DFT results

[PBEsol] tetragonal ErMn2Si2 [I4/mmm], (100) surface plane, 7.7 Å thick: magnetic moment per atom = 1.32 μB per atom